Calculated properties

Task: estimate the WC result for ScBP2 (space group Amm2) (P = 12 GPa).
Answer: near-Fermi-level density of states (DOS, window half-width ≈ 0.4 eV) 0.230 states/eV per atom

Task: estimate the DFT-LDA result for MoGe2 (space group Pnma).
Answer: near-Fermi-level density of states (DOS, window half-width ≈ 0.4 eV) 0.141 states/eV per atom

Q: What does DFT-LDA give for Re4S5Se3 (space group P3m1)?
A: The near-Fermi-level density of states (DOS, window half-width ≈ 0.4 eV) is 0.706 states/eV per atom.

Q: What does GGA-PBE give for PdSe (space group P4_2/m) (uniaxial strain ε = +2% along [100])?
A: The near-Fermi-level density of states (DOS, window half-width ≈ 0.4 eV) is 0.218 states/eV per atom.

Task: estimate the GGA-PBEsol result for CrPdOSe (space group Pm).
Answer: near-Fermi-level density of states (DOS, window half-width ≈ 0.4 eV) 0.609 states/eV per atom and largest on-site spin moment 1.877 Bohr magnetons

Task: estimate the revPBE result for Ba3Sr3Mn2N6 (space group P-6) (+4.5% biaxial strain in the (0001) plane, other dimensions held).
Answer: near-Fermi-level density of states (DOS, window half-width ≈ 0.4 eV) 0.437 states/eV per atom, spin polarization P close to the Fermi level 62.80 % and largest on-site spin moment 1.227 Bohr magnetons

Q: What does RPBE give for CoFe2O4 (space group Fd-3m)?
A: The near-Fermi-level density of states (DOS, window half-width ≈ 0.4 eV) is 0.700 states/eV per atom, the spin polarization P close to the Fermi level is -92.56 % and the largest on-site spin moment is 2.225 Bohr magnetons.

Q: What does rSCAN give for W3TaS2Se6 (space group P3m1)?
A: The near-Fermi-level density of states (DOS, window half-width ≈ 0.4 eV) is 0.184 states/eV per atom.

Q: What does DFT-LDA give for Pd2LiBi (space group Pm-3m)?
A: The near-Fermi-level density of states (DOS, window half-width ≈ 0.4 eV) is 0.386 states/eV per atom.

Task: estimate the LAK result for MoCr3O8 (space group P2/m).
Answer: near-Fermi-level density of states (DOS, window half-width ≈ 0.4 eV) 0.270 states/eV per atom, spin polarization P close to the Fermi level 79.46 % and largest on-site spin moment 2.561 Bohr magnetons

Q: What does DFT-LDA give for PdAu4Cu3Sn4 (space group C2/m) (P = 6 GPa)?
A: The near-Fermi-level density of states (DOS, window half-width ≈ 0.4 eV) is 0.299 states/eV per atom.

Task: estimate the r²SCAN result for Ru5Ni3Ge4 (space group Pmm2).
Answer: near-Fermi-level density of states (DOS, window half-width ≈ 0.4 eV) 0.847 states/eV per atom

Task: estimate the GGA-PBEsol result for Na2SrTa2Te7 (space group I4/mmm).
Answer: near-Fermi-level density of states (DOS, window half-width ≈ 0.4 eV) 0.578 states/eV per atom

Task: estimate the DFT-LDA result for TiV2NbO8 (space group Pm) (uniaxial strain ε = +1.5% along [001]).
Answer: near-Fermi-level density of states (DOS, window half-width ≈ 0.4 eV) 0.350 states/eV per atom, spin polarization P close to the Fermi level 40.62 % and largest on-site spin moment 1.210 Bohr magnetons

Task: estimate the GGA-PBEsol result for ZrTi2N3 (space group C2/m).
Answer: near-Fermi-level density of states (DOS, window half-width ≈ 0.4 eV) 0.389 states/eV per atom

Task: estimate the GGA-PBEsol result for skutterudite LaRu4P12 ((001) biaxial strain, ε_∥ = -1.5%, ε_⊥ = 0).
Answer: near-Fermi-level density of states (DOS, window half-width ≈ 0.4 eV) 0.162 states/eV per atom, elastic strain energy 9.830 meV atom⁻¹ and mean biaxial stress (tension positive) -6.890 GPa